Calculated properties

DFT-r2SCAN predicts that YScZr2P4 in #10 has a N(EF) of 0.40 per eV per atom. DFT-r2SCAN gives Ba4Ga(CN2)N3 in #14 an electron effective mass m* of 1.70 m_e. DFT-r2SCAN gives Li2NiP2S6 in #149 a maximum spin moment within an atomic sphere of 1.44 Bohr magnetons. DFT-r2SCAN predicts that V3Mn3Si2 in #155 has a closest V–Mn contact distance of 2.29 angstrom and a closest Mn–Si contact distance of 2.55 angstrom. r2SCAN+rVV10 predicts that K4Tb3HoS8 in #166 has an electron effective mass mn* (density of states) of 1.2 m_e, a conduction-band effective DOS at 300 K of 3.2e+19 cm⁻³, a gap to the next-higher conduction band of 0.01 eV, a mh of 0.84 m_e, a density of states effective mass of holes of 1.7 m_e and a valence-band effective DOS at 300 K of 5.4e+19 cm⁻³. DFT-r2SCAN gives Sr4In5Ge2 in #10 a real part of the dielectric function at 633 nm of -1.2 and an imaginary part of the dielectric function at 633 nm of 15. r2SCAN+rVV10 gives K2NpPu2S6 in C2/m an electron effective mass mn* (density of states) of 7.4 m_e, a conduction-band effective DOS at 300 K of 5.1e+20 cm⁻³, a ΔE to next CB (same spin) of 0.04 eV, a mh of 47 m_e, a density of states effective mass of holes of 19 m_e and a valence-band effective DOS at 300 K of 2e+21 cm⁻³. DFT-r2SCAN gives luzonite Ga3AlAs4 an As 4p orbital occupancy per atom of 3.7 and a mean energy of the filled arsenic 4p states measured from the valence band edge of -2.89 eV. r2SCAN+rVV10 gives Cs2PbBr2Cl4 in #139 a main component Vzz of the EFG tensor at Cs of 0.48 ×10²¹ V/m², a Cs-site field-gradient asymmetry parameter of 0.00, a modulus of the cesium nuclear quadrupole coupling e²Qq/h of 0.040 MHz, a highest nuclear quadrupole resonance frequency of cesium of 0.009 MHz, a main component Vzz of the EFG tensor at Pb of -5.35 ×10²¹ V/m² and a Pb-site field-gradient asymmetry parameter of 0.00. DFT-r2SCAN gives Ti4GeN3 in #194 a N(EF) of 0.45 per eV per atom. r2SCAN+rVV10 shifted to the HSE06 gap predicts that FrCl4 in #1 has a long-wavelength refractive index of 2.02, an ε∞ of 4.08, a 589 nm refractive index of 2.22, a long-wavelength birefringence of 0.883, a double refraction for 589 nm light of 1.258 and a direct absorption edge (α = 1 μm⁻¹) of 3.03 eV. r2SCAN+rVV10 gives the 121Sb Mössbauer spectrum of GdYZr2Sb2 in #107 an average isomer shift relative to InSb of 2.10 mm/s.